DFT results

| Formula | Space group | Theory | Result |
|---|---|---|---|
| potassium scandium pyrophosphate (KScP2O7) | P2_1/c | r2SCAN meta-GGA | effective mass of holes at 6° to the ab-plane normal 3.6 m_0; hole eff. mass (b direction) 7.6 m_0; hole effective mass at 6° from the a axis 15 m_0 |
| K3CdF7 | Cm | r2SCAN shifted to the HSE06 gap | zero-frequency electronic refractive index 1.45; high-frequency dielectric constant ε∞ 2.11; refractive index n (λ = 589 nm) 1.48; long-wavelength Δn 0.213; optical anisotropy Δn (589 nm) 0.258; lowest photon energy with direct absorption coefficient α_dir ≥ 1 μm⁻¹ 2.74 eV |